Simulation summary

With harmonic transition-state theory on rev-vdW-DF2, we obtain for the reaction SiO* → O* + Si* on Si-terminated Mo3Si(110) precovered with 11.8 O per nm² (cell cross-section 1.35 nm^2) (remark: this method missed its lab check on clean surfaces' barriers; the surface itself rearranges; the layer rearranges into a higher form than its reference, and a lower one may exist; the layer has a lower arrangement that the search missed; the barrier may be too high, as the path starts above the reactants' lowest state; the saddle has no imaginary mode on a rigid slab) a log10 of the forward rate coefficient in s⁻¹ at 200 °C of -0.7, a log10 of the forward rate coefficient in s⁻¹ at 300 °C of 1.7 and a log10 of the forward rate coefficient in s⁻¹ at 400 °C of 3.3.
With harmonic transition-state theory on RPBE//rev-vdW-DF2, we obtain for the elementary step N₂O* → NO* + N* on PF₃-covered Rh(111) with 3.0 preadsorbed PF₃ per nm² (cell cross-section 1.01 nm^2) (remark: the saddle is mainly another motion than the bond's breaking) a log10 of the forward rate coefficient in s⁻¹ at 200 °C of 8.0, a log10 of the forward rate coefficient in s⁻¹ at 300 °C of 8.7, a log10 of the forward rate coefficient in s⁻¹ at 400 °C of 9.2, a log₁₀(k_−1/s⁻¹), reverse step, per site with θ = 1 for each reacting adsorbate, T = 300 °C of -1.7 and a log10 of the unblocked reaction probability per gas-surface encounter at 300 °C (no blocking by the layer) of -6.8.
Calculations on the dissociation of adsorbed Al(C₂H₅)₃ into adsorbed Al(C₂H₅)₂ and C₂H₅ on Al-terminated Al₃Ta(110) with 5.0 preadsorbed I atoms per nm² (cell cross-section 1.4 nm^2) with harmonic transition-state theory on RPBE//rev-vdW-DF2 (remark: an adsorbed state may be short-lived; the saddle has no imaginary mode on a rigid slab; may be too fast, as any rise to the separated fragments isn't counted; the reactant is unbound in this method, so this means little) yield a log10 of the forward rate coefficient in s⁻¹ at 200 °C of 3.2, a log10 of the forward rate coefficient in s⁻¹ at 300 °C of 4.6 and a log10 of the forward rate coefficient in s⁻¹ at 400 °C of 5.5.
With harmonic transition-state theory on optB88-vdW//rev-vdW-DF2, we obtain for the reaction IrCp(CO)2* → Ir(cyclo[CCHCHCHCH])(CO)2* + H* on Ir(211) precovered with 1.6 (Cp) per nm² (cell cross-section 1.82 nm^2) (remark: the same calculation in rev-vdW-DF2 missed its lab check on clean surfaces' barriers; may be too fast, as any rise to the separated fragments isn't counted) a log10 of the forward rate coefficient in s⁻¹ at 200 °C of 7.5, a log10 of the forward rate coefficient in s⁻¹ at 300 °C of 8.5, a log10 of the forward rate coefficient in s⁻¹ at 400 °C of 9.2 and a log10 of the unblocked reaction probability per gas-surface encounter at 300 °C (no blocking by the layer) of 0.0.
Calculations on N₂O* → N₂* + O* on Ru(0001) with 1.3 2,4-dimethylpentadienyl ligands per nm² preadsorbed (1.59 nm² cell, dmpd: 2,4-dimethylpentadienyl) with harmonic transition-state theory on rev-vdW-DF2 (remark: this method missed its lab check on clean surfaces' barriers) yield a log10 of the forward rate coefficient in s⁻¹ at 200 °C of 11.9, a log10 of the forward rate coefficient in s⁻¹ at 300 °C of 12.2, a log10 of the forward rate coefficient in s⁻¹ at 400 °C of 12.4, a log₁₀(k_−1/s⁻¹), reverse step, per site with θ = 1 for each reacting adsorbate, T = 300 °C of -10.7 and a log10 of the unblocked reaction probability per gas-surface encounter at 300 °C (no blocking by the layer) of 0.0.
With harmonic transition-state theory on r2SCAN+rVV10//rev-vdW-DF2, we obtain for the reaction Co(iPr-dad)2* → Co(iPr-dad)* + iPr-dad* on Co/Si-terminated CoSi2(110) (iPr-dad: 1,4-diisopropyl-1,4-diazabutadiene) (remark: the same calculation in rev-vdW-DF2 missed its lab check on barriers) a log10 of the forward rate coefficient in s⁻¹ at 200 °C of 11.4, a log10 of the forward rate coefficient in s⁻¹ at 300 °C of 11.4, a log10 of the forward rate coefficient in s⁻¹ at 400 °C of 11.4, a log₁₀(k_−1/s⁻¹), reverse step, per site with θ = 1 for each reacting adsorbate, T = 300 °C of -24.3 and a log10 of the reactive sticking coefficient at 300 °C of 0.0.
With harmonic transition-state theory on rev-vdW-DF2, we obtain for dissociation of adsorbed MoCl₅ into MoCl₄* and Cl* on Si-terminated MoSi₂(112) (tetragonal phase) bearing 3.2 N(CH₃)₂ per nm² (cell cross-section 1.24 nm^2) (remark: this method missed its lab check on clean surfaces' barriers; may be too fast, as any rise to the separated fragments isn't counted) a log10 of the forward rate coefficient in s⁻¹ at 200 °C of 9.6, a log10 of the forward rate coefficient in s⁻¹ at 300 °C of 10.1, a log10 of the forward rate coefficient in s⁻¹ at 400 °C of 10.5 and a log10 of the unblocked reaction probability per gas-surface encounter at 300 °C (no blocking by the layer) of 0.0.
With harmonic transition-state theory on rev-vdW-DF2, we obtain for the reaction Ti(N(CH3)2)2Cl2* → Ti(N(CH3)2)Cl2* + N(CH3)2* on Si-terminated C54-TiSi2(111) precovered with 3.7 N(CH3)2 per nm² (cell cross-section 1.36 nm^2) (remark: this method missed its lab check on clean surfaces' barriers; the barrier may be too high, as the path starts above the reactants' lowest state; the layer rearranges into a higher form than its reference, and a lower one may exist; may be too fast, as any rise to the separated fragments isn't counted) a log10 of the forward rate coefficient in s⁻¹ at 200 °C of -17.6, a log10 of the forward rate coefficient in s⁻¹ at 300 °C of -12.9, a log10 of the forward rate coefficient in s⁻¹ at 400 °C of -9.6 and a log10 of the unblocked reaction probability per gas-surface encounter at 300 °C (no blocking by the layer) of -26.6.
Calculations on the reaction HCHO* → HCO* + H* on Mo(110) precovered with 2.3 acac per nm² (1.75 nm² cell, acac: acetylacetonate) with harmonic transition-state theory on optB88-vdW//rev-vdW-DF2 (remark: the same calculation in rev-vdW-DF2 missed its lab check on clean surfaces' barriers; the layer has a lower arrangement that the search missed) yield a log10 of the forward rate coefficient in s⁻¹ at 200 °C of 12.0, a log10 of the forward rate coefficient in s⁻¹ at 300 °C of 12.2 and a log10 of the forward rate coefficient in s⁻¹ at 400 °C of 12.4.
Calculations on HfH(NH)Cl(a) → HfH(NH)(a) + Cl(a) on HfN(100)-Hf/N with harmonic transition-state theory on RPBE//rev-vdW-DF2 yield a log10 of the forward rate coefficient in s⁻¹ at 200 °C of 2.7, a log10 of the forward rate coefficient in s⁻¹ at 300 °C of 4.5, a log10 of the forward rate coefficient in s⁻¹ at 400 °C of 5.8 and a log₁₀(k_−1/s⁻¹), reverse step, per site with θ = 1 for each reacting adsorbate, T = 300 °C of 7.1.
Calculations on the surface reaction CHCHCCHCH* → CHCHCCHC* + H* over η2-CuAl(001) (Al/Cu termination, b < c < a setting) with harmonic transition-state theory on optB88-vdW//rev-vdW-DF2 (remark: the same calculation in rev-vdW-DF2 missed its lab check on barriers) yield a log10 of the forward rate coefficient in s⁻¹ at 200 °C of -5.5, a log10 of the forward rate coefficient in s⁻¹ at 300 °C of -2.2, a log10 of the forward rate coefficient in s⁻¹ at 400 °C of 0.2 and a log₁₀(k_−1/s⁻¹), reverse step, per site with θ = 1 for each reacting adsorbate, T = 300 °C of 5.5.
With harmonic transition-state theory on optB88-vdW//rev-vdW-DF2, we obtain for the reaction Al(C2H5)(Cp)* → Al(Cp)* + C2H5* on Al-terminated Ni2Al3(10-11) (remark: the same calculation in rev-vdW-DF2 missed its lab check on barriers; an adsorbate's ring lies on the surface, and has nearly left its metal; the barrier may be far too high, as the path may not begin at the reactant's lowest pose) a log10 of the forward rate coefficient in s⁻¹ at 200 °C of 5.5, a log10 of the forward rate coefficient in s⁻¹ at 300 °C of 6.7 and a log10 of the forward rate coefficient in s⁻¹ at 400 °C of 7.6.